Calculated properties

Within r2SCAN, ZnCoHf2 (space group P4/mmm, tetragonal) is found to have an elastic tensor component C11 of 195 GPa, an elastic tensor component C12 of 102 GPa, an elastic tensor component C13 of 108 GPa, an elastic tensor component C33 of 184 GPa, an elastic tensor component C44 of 81.9 GPa and an elastic tensor component C66 of 72.0 GPa. Ba2GeS4 (space group Pnma, orthorhombic) was studied in r²SCAN+rVV10, where its elastic tensor component C44 equals 5.4 GPa, its elastic tensor component C55 equals 12.0 GPa and its elastic tensor component C66 equals 21.7 GPa. CrTa2O6 (space group P21/c) was studied in r²SCAN+U, where its elastic tensor component C11 equals 242 GPa, its elastic tensor component C12 equals 149 GPa, its elastic tensor component C13 equals 116 GPa, its elastic tensor component C22 equals 236 GPa, its elastic tensor component C23 equals 111 GPa and its elastic tensor component C33 equals 313 GPa. YCrW2O8 (space group P2/c) was studied in r²SCAN+U, where its elastic tensor component C11 equals 296 GPa, its elastic tensor component C12 equals 101 GPa, its elastic tensor component C13 equals 166 GPa, its elastic tensor component C22 equals 224 GPa, its elastic tensor component C23 equals 157 GPa and its elastic tensor component C33 equals 273 GPa. GaBa2SbO (space group P21/m, monoclinic) was studied in r²SCAN+rVV10, where its elastic tensor component C11 equals 61.8 GPa, its elastic tensor component C12 equals 18.1 GPa, its elastic tensor component C13 equals 22.2 GPa, its elastic tensor component C22 equals 72.9 GPa, its elastic tensor component C23 equals 35.9 GPa and its elastic tensor component C33 equals 65.3 GPa. C10H12ClN3O (space group P-1, triclinic) was studied in r²SCAN+rVV10, where its elastic tensor component C44 equals 8.0 GPa, its elastic tensor component C55 equals 6.4 GPa, its elastic tensor component C66 equals 1.9 GPa, its elastic tensor component C14 equals 1.1 GPa, its elastic tensor component C15 equals 2.1 GPa and its elastic tensor component C16 equals 1.3 GPa. InSm3S6 (space group Pnnm, orthorhombic) was studied in r2SCAN, where its elastic tensor component C11 equals 127 GPa, its elastic tensor component C12 equals 64.6 GPa, its elastic tensor component C13 equals 51.4 GPa, its elastic tensor component C22 equals 140 GPa, its elastic tensor component C23 equals 51.0 GPa and its elastic tensor component C33 equals 152 GPa. SnKS4 (space group P21/c, monoclinic) was studied in r²SCAN+rVV10, where its elastic tensor component C46 equals 6.5 GPa. Within r²SCAN+rVV10, HgKSbS3 (space group C2/c, monoclinic) is found to have an elastic tensor component C46 of -0.1 GPa. Within r²SCAN+U, MnHfSb2O8 (space group Cmmm) is found to have an elastic tensor component C11 of 472 GPa, an elastic tensor component C12 of 23.9 GPa, an elastic tensor component C13 of 154 GPa, an elastic tensor component C22 of 321 GPa, an elastic tensor component C23 of 107 GPa and an elastic tensor component C33 of 398 GPa. PdIrMg4La2 (space group Amm2, orthorhombic) was studied in r2SCAN, where its elastic tensor component C11 equals 80.7 GPa, its elastic tensor component C12 equals 57.7 GPa, its elastic tensor component C13 equals 33.2 GPa, its elastic tensor component C22 equals 86.6 GPa, its elastic tensor component C23 equals 51.8 GPa and its elastic tensor component C33 equals 98.2 GPa. InGd3O6 (space group R-3, rhombohedral) was studied in r2SCAN, where its elastic tensor component C11 equals 238 GPa, its elastic tensor component C12 equals 99.0 GPa, its elastic tensor component C13 equals 118 GPa, its elastic tensor component C33 equals 184 GPa, its elastic tensor component C44 equals 53.4 GPa and its elastic tensor component C14 equals -2.4 GPa. In3PtIr2Mg3 (space group P-62m, hexagonal) was studied in r2SCAN, where its elastic tensor component C11 equals 198 GPa, its elastic tensor component C12 equals 101 GPa, its elastic tensor component C13 equals 87.9 GPa, its elastic tensor component C33 equals 135 GPa and its elastic tensor component C44 equals 47.3 GPa. Within r2SCAN, Pt4Y5 (space group Pnma, orthorhombic) is found to have an elastic tensor component C11 of 104 GPa, an elastic tensor component C12 of 81.9 GPa, an elastic tensor component C13 of 82.1 GPa, an elastic tensor component C22 of 114 GPa, an elastic tensor component C23 of 91.2 GPa and an elastic tensor component C33 of 119 GPa. Sr2YCo2GaO7 (space group Ima2) was studied in r²SCAN+U, where its elastic tensor component C44 equals 40.6 GPa, its elastic tensor component C55 equals 31.8 GPa and its elastic tensor component C66 equals 32.5 GPa. paracelsian (barium aluminum silicate) was studied in r2SCAN, where its elastic tensor component C46 equals -2.7 GPa. AgNiAuO4 (space group Imma) was studied in r²SCAN+U, where its elastic tensor component C44 equals 48.0 GPa, its elastic tensor component C55 equals 17.2 GPa and its elastic tensor component C66 equals 17.9 GPa. Within r2SCAN, Pd6MnSc (space group P4/mmm, tetragonal) is found to have an elastic tensor component C11 of 195 GPa, an elastic tensor component C12 of 142 GPa, an elastic tensor component C13 of 141 GPa, an elastic tensor component C33 of 195 GPa, an elastic tensor component C44 of 85.3 GPa and an elastic tensor component C66 of 86.3 GPa. Within r2SCAN, Sc6Co5 (space group Immm) is found to have an elastic tensor component C11 of 171 GPa, an elastic tensor component C12 of 35.1 GPa, an elastic tensor component C13 of 58.7 GPa, an elastic tensor component C22 of 196 GPa, an elastic tensor component C23 of 33.2 GPa and an elastic tensor component C33 of 169 GPa. C11H10N2O5 (space group P-1) was studied in r²SCAN+rVV10, where its elastic tensor component C11 equals 23.2 GPa, its elastic tensor component C12 equals 8.5 GPa, its elastic tensor component C13 equals 14.5 GPa, its elastic tensor component C22 equals 24.7 GPa, its elastic tensor component C23 equals 12.7 GPa and its elastic tensor component C33 equals 21.1 GPa. Sc4P3Se (space group Cmmm, orthorhombic) was studied in r2SCAN, where its elastic tensor component C11 equals 189 GPa, its elastic tensor component C12 equals 36.7 GPa, its elastic tensor component C13 equals 73.7 GPa, its elastic tensor component C22 equals 229 GPa, its elastic tensor component C23 equals 36.8 GPa and its elastic tensor component C33 equals 190 GPa. La2IrAu (space group R-3m) was studied in r2SCAN, where its elastic tensor component C11 equals 103 GPa, its elastic tensor component C12 equals 48.0 GPa, its elastic tensor component C13 equals 51.2 GPa, its elastic tensor component C33 equals 82.9 GPa, its elastic tensor component C44 equals 33.2 GPa and its elastic tensor component C14 equals 11.3 GPa. Within r2SCAN, MnMg4N4 (space group P-1, triclinic) is found to have an elastic tensor component C45 of 8.8 GPa, an elastic tensor component C46 of 2.1 GPa and an elastic tensor component C56 of 5.5 GPa. Within r2SCAN, ZnV2C (space group R3m, rhombohedral) is found to have an elastic tensor component C11 of 320 GPa, an elastic tensor component C12 of 115 GPa, an elastic tensor component C13 of 100 GPa, an elastic tensor component C33 of 291 GPa, an elastic tensor component C44 of 97.8 GPa and an elastic tensor component C14 of -12.3 GPa. WVO4 (space group Cmmm, orthorhombic) was studied in r²SCAN+U, where its elastic tensor component C11 equals 515 GPa, its elastic tensor component C12 equals 37.2 GPa, its elastic tensor component C13 equals 154 GPa, its elastic tensor component C22 equals 441 GPa, its elastic tensor component C23 equals 192 GPa and its elastic tensor component C33 equals 465 GPa. AlSr2Si3 (space group Imm2, orthorhombic) was studied in r2SCAN, where its elastic tensor component C11 equals 59.3 GPa, its elastic tensor component C12 equals 41.8 GPa, its elastic tensor component C13 equals 31.9 GPa, its elastic tensor component C22 equals 105 GPa, its elastic tensor component C23 equals 29.4 GPa and its elastic tensor component C33 equals 159 GPa. Sn2Mg5Sr (space group Immm, orthorhombic) was studied in r2SCAN, where its elastic tensor component C11 equals 80.6 GPa, its elastic tensor component C12 equals 15.6 GPa, its elastic tensor component C13 equals 20.1 GPa, its elastic tensor component C22 equals 89.0 GPa, its elastic tensor component C23 equals 20.6 GPa and its elastic tensor component C33 equals 83.0 GPa. Within r²SCAN+rVV10, AuBa2Se (space group Pmmn, orthorhombic) is found to have an elastic tensor component C11 of 52.6 GPa, an elastic tensor component C12 of 12.4 GPa, an elastic tensor component C13 of 33.4 GPa, an elastic tensor component C22 of 76.7 GPa, an elastic tensor component C23 of 16.6 GPa and an elastic tensor component C33 of 55.2 GPa. Within r2SCAN, Pt3RhGe4 (space group Pm, monoclinic) is found to have an elastic tensor component C46 of -2.3 GPa. Pd2Y2Si (space group C2/c, monoclinic) was studied in r2SCAN, where its elastic tensor component C11 equals 168 GPa, its elastic tensor component C12 equals 82.2 GPa, its elastic tensor component C13 equals 81.2 GPa, its elastic tensor component C22 equals 127 GPa, its elastic tensor component C23 equals 107 GPa and its elastic tensor component C33 equals 145 GPa. Ir8Rh2Fe (space group C2/m, monoclinic) was studied in r2SCAN, where its elastic tensor component C46 equals 0.3 GPa. Within r2SCAN, PtPbTeO6 (space group P-31c, trigonal) is found to have an elastic tensor component C11 of 228 GPa, an elastic tensor component C12 of 121 GPa, an elastic tensor component C13 of 69.7 GPa, an elastic tensor component C33 of 113 GPa, an elastic tensor component C44 of 42.1 GPa and an elastic tensor component C15 of 11.9 GPa.